Calculated properties

an O vacancy with added H near the Al₂O₃/In₀.₅Ga₀.₅As(110) interface (a-Al₂O₃ region, distance d = 0.3 Å from interface 1, Al₂O₃ on the top In₀.₅Ga₀.₅As(110) face) was studied in r²SCAN (remark: one site in one model; includes a wider rearrangement of the stack; the passivant doesn't stay bonded at the defect; its depth differs with its charge; not checked against measurements), where its H binding energy (positive if bound) relative to interstitial H 6.0 Å into amorphous Al₂O₃, Fermi level at the VBM of In₀.₅Ga₀.₅As equals 0.41 eV, its H binding energy (positive if bound) relative to interstitial H 6.0 Å into amorphous Al₂O₃, Fermi level at mid-gap of In₀.₅Ga₀.₅As equals 0.21 eV and its H binding energy (positive if bound) relative to interstitial H 6.0 Å into amorphous Al₂O₃, Fermi level at the CBM of In₀.₅Ga₀.₅As equals 0.02 eV.